Simulation summary

[RPBE ΔSCF on r2SCAN+rVV10 geometries] adsorbate-free W (110) facet, surface W atom (bonded to H and 10 W, and to C of the adsorbate; 0.1 Å above the adsorbate-free surface's top heavy atom; one of 2 alike) beside reacted SiH3(NiPr2) (split into C6H16NSi (on W) and H (on W)), surface concentration Γ = 0.88 nm⁻² (remark: its lab check passed, but had no case like this; other products may be lower): core-level W 4f7/2 binding energy (from the Fermi level, calibrated to one measured line) = 31.23 eV, core-level W 4f7/2 binding-energy shift (relative to the substrate's own line) = -0.16 eV